Calculated properties

r2SCAN+SOC gives the neutral point defect v_{La} (next to 6 Ni and 12 Pt) in LaPt₄Ni (P-31m) (supercell size: 36 atoms) a density of electronic states g(E) within roughly 0.4 eV on either side of the Fermi level of 0.777 states/eV per atom.
r²SCAN predicts that the neutral point defect v_{W} in WCr₂PtN (P4/mmm) (supercell size: 40 atoms) has a density of electronic states g(E) within roughly 0.4 eV on either side of the Fermi level of 0.616 states/eV per atom, a M_tot per cell of 0.006 μ_B and a largest local spin magnetic moment μ_spin of 2.467 μ_B.
HSE06 predicts that a neutral H interstitial in Hf5Sb3 (Fmmm) (32-atom cell) has a density of electronic states g(E) within roughly 0.4 eV on either side of the Fermi level of 0.330 states/eV per atom.
PBEsol gives the point defect Al_{Ga} (site 3 of 3) in Ca₂Cu₃ZnGa₄ (P-4m2) (sublattice concentration 1/16) a density of electronic states g(E) within roughly 0.4 eV on either side of the Fermi level of 0.419 states/eV per atom.
PBEsol predicts that the neutral point defect Ag_{Al} in Ag₂Zn₅Al (I4/mmm) (supercell size: 32 atoms) has a density of electronic states g(E) within roughly 0.4 eV on either side of the Fermi level of 0.274 states/eV per atom.
HSE06 predicts that a neutral Se-on-B antisite in Y5BSe4 (I4/m) (40-atom cell) has a density of electronic states g(E) within roughly 0.4 eV on either side of the Fermi level of 0.312 states/eV per atom.
r2SCAN+D3(BJ)-ATM+SOC predicts that the neutral point defect As_{Ca} in Ca₂Pd₃AgAs₄ (P-4m2) (supercell size: 40 atoms) has a density of electronic states g(E) within roughly 0.4 eV on either side of the Fermi level of 0.339 states/eV per atom.
r2SCAN+SOC predicts that SrRh₂Zn₂ (I4/mmm) has a density of electronic states g(E) within roughly 0.4 eV on either side of the Fermi level of 0.540 states/eV per atom.